{"compound": "gaseous VF4", "system": "name: vanadium tetrafluoride", "method": "CCSD(T)//ωB97X-D3(BJ)", "remark": "not checked against measurements; a large triples correction; a structure keeps a stray imaginary mode", "vertical ionization energy [eV]": 10.71, "adiabatic ionization energy [eV]": 10.40, "vertical electron affinity [eV]": 2.30, "adiabatic electron affinity [eV]": 3.15}
{"compound": "AlH2(acac) surface species on the (111) facet of Ni", "system": "acac: acetylacetonate", "method": "RPBE//rev-vdW-DF2", "remark": "the same calculation in rev-vdW-DF2 missed its lab check; a bond is so stretched that an adsorbate may be little more than its pieces; a pose with a barely broken bond is lower; some starts fell apart, so it may be short-lived", "adsorption energy (negative if bound) [eV]": -0.12, "formation energy (against Al(s), CH4(g), H2O(g) and H2(g)) [eV]": 5.06}
{"compound": "gas-phase reaction Al(CH3CH(CH2)CH3)2Br → Al(CH3CH(CH2)CH3)Br + CH3CH(CH2)CH3", "method": "rev-vdW-DF2//PBE0-D3(BJ)", "remark": "not checked against measurements", "reaction enthalpy at 298 K [kJ/mol]": 302.8}
{"compound": "ferroelectric orthorhombic hafnium oxide", "system": "interstitial palladium (Pd_i)", "method": "r²SCAN", "Bader charge of the Pd atom (defect charge -4) [e]": -0.68}
{"compound": "a shorted capacitor of wurtzite Al0.67Sc0.33N (0001) on Ti-ended TiN(111) and under Al(111)", "system": "8 cation planes thick, ordered alloy with zigzag chains of the rarer cation, rock-salt TiN and fcc Al strained to fit the film, abrupt single-domain model, polarized toward the top interface, planes counted from the interface that the polarization points away from", "method": "r2SCAN+rVV10", "remark": "not checked against measurements; the bottom electrode is strained by up to 5.6%", "mean cation Bader charge in cation plane 7 [e]": 2.23, "mean cation Bader charge in cation plane 8 [e]": 2.05}
{"compound": "titanium at the Σ19 (331)[1-10] symmetric tilt grain boundary in face-centered cubic copper", "system": "one solute per 1.11 nm² of boundary area", "method": "RPBE", "remark": "the same calculation in r2SCAN missed its lab check", "segregation energy from a substitutional site in bulk Cu (negative if bound) (most stable site) [eV]": -0.29}
{"compound": "Mo(C6H6) on CN-precovered Mo(110) (4.5 CN/nm²)", "system": "A = 1.12 nm²", "method": "optB88-vdW//rev-vdW-DF2", "remark": "the same calculation in rev-vdW-DF2 missed its lab check on clean surfaces; the layer rearranges into a higher form than its reference, and a lower one may exist; it binds differently on the clean surface", "change in adsorption energy from the clean surface (positive if weaker) [eV]": -0.46}
{"compound": "isolated iridium adatom on the clean (0001) face of alpha-phase Al2O3", "system": "unreacted with the surface", "method": "rev-vdW-DF2", "remark": "the same calculation in r2SCAN+rVV10 missed its lab check", "binding energy against the free atom (positive if bound) [eV]": 2.34}
{"compound": "isolated AlN(0001) slab of 3 cation planes built from the P6_3mc wurtzite phase", "system": "2×2 slab model with a 33 Å² cross section, F⁻/H⁺ added to the positive/negative side, 3 per side", "method": "r2SCAN+rVV10", "remark": "not checked against measurements", "surface stress along the cell's 6.20 Å edge (positive if tensile) [N/m]": 0.25, "surface stress perpendicular to the cell's 6.20 Å edge (positive if tensile) [N/m]": 1.13, "magnitude of the shear surface stress along the cell's 6.20 Å edge [N/m]": 0.77}
{"compound": "amorphous 3:1:2 indium-gallium-zinc oxide", "system": "O atom (bonded to 2 Ga and 1 Zn at 1.82 to 2.00 Å), defect-free quenched configuration #2", "method": "r2SCAN with semicore states", "remark": "such values missed their lab check; a learned potential made the glass", "quadrupole coupling C_Q of ¹⁷O [MHz]": 5.51}
{"compound": "amorphous SiBCN with 8% H (modelled as Si28B24N54C8H10)", "system": "reaction Si-N + H2O → Si-OH + H-N of one molecule with one Si-N bond, at one 1.84 Å bond picked for a low transition state, with the attacked Si bonded to 4 N, and the leaving N to 3 Si at angles of 108° and 129° to the bond, in the product", "method": "r2SCAN+rVV10", "remark": "the glass is a bond-switching model", "Bader charge of the attacked Si [e]": 3.12, "Bader charge of the leaving N [e]": -2.00, "Bader charge of the molecule's O [e]": -1.45, "Bader charge of the transferred H [e]": 0.45}
{"compound": "a-SiO2 (1 OH per 6 Si, Si36O75H6 supercell)", "system": "one Ar atom, one cell's permeation bottleneck, transition state, inside a 10 Si/10 O ring, center 0.64 Å from the nearest original glass atom position, tightest contact 2.32 Å from Ar to H", "method": "r2SCAN+rVV10", "remark": "the glass is a bond-switching model", "harmonic wavenumber of the guest with the glass held still (highest mode) [cm-1]": 240, "harmonic wavenumber of the guest with the glass held still (2nd highest mode) [cm-1]": 130}
{"compound": "silicon", "system": "hydrogen–carbon defect pair (H_i–C_Si), charge 0, C3v symmetry, local vibrational mode: the 3rd highest of 4, 2-fold degenerate", "method": "r²SCAN", "share of the mode's kinetic energy (on the defect's C)": 0.69, "share of the mode's kinetic energy (on a Si 1.97 Å from the defect's C, the highest in share of 3 such)": 0.08, "share of the mode's kinetic energy (on a Si 1.97 Å from the defect's C, the 2nd highest in share of 3 such)": 0.08, "share of the mode's kinetic energy (on a Si 1.97 Å from the defect's C, the 3rd highest in share of 3 such)": 0.07, "share of the mode's kinetic energy (on the defect's H)": 0.07}
{"compound": "Ga–N bond cleavage in Ga(OH)2(H2O)-NHGa(OH)2(H2O) (GaN cluster model) by two HF molecules in aqueous solution", "system": "explicit solvation by 3 extra waters, 1 molar etchant in preassociated form, bond from metal to entering group formed first", "method": "ωB97M-V/SMD//B3LYP-D4", "remark": "this method missed its lab check; no saddle was found, so a constrained structure stands in for it; includes the metal's uptake of water; the metal may hold too few waters; forms with a further bridge, which can be much lower, were left out", "electronic energy of the third transition state relative to the separated reactants (Ga-N breaks and H transfer) [kJ/mol]": -68.7}
{"compound": "β-Si3N4(0001) with a mixed termination of 6.0 NH2 nm⁻² and 6.0 NH nm⁻²", "system": "etch step (*N)2(*NH)Ge(NH2) + HF(g) + H2O(g) → (*N)2(*NH)GeF + H2O(g) + NH3(g) (HF replacing NH2, with H2O as the proton's relay; Ge in place of the reacting Si atom), in-plane cell area of 1.50 nm²", "method": "HSE06-D3(BJ)//r2SCAN+rVV10 with a ωB97M-V cluster correction", "remark": "not checked against measurements", "co-adsorption energy of both molecules before reaction (negative if bound) [eV]": -1.23, "reaction energy (from the separated reactants to the separated products) [eV]": -0.57, "reaction energy (from the separated reactants to the adsorbed products, before desorption) [eV]": -1.28, "desorption energy of both gaseous products [eV]": 0.72}
{"compound": "vitreous Hf2Si2O5N2", "system": "reaction Hf-O + H2O → Hf-OH + H-O of one molecule with one Hf-O bond, at one 1.89 Å bond picked as typical, with the attacked Hf bonded to 3 O and 2 N, and the leaving O to 1 Si and 1 Hf at an angle of 157° to the bond, before the molecule comes", "method": "r2SCAN+rVV10", "remark": "a learned potential made the glass", "Bader charge of the attacked Hf [e]": 2.54, "Bader charge of the leaving O [e]": -1.45}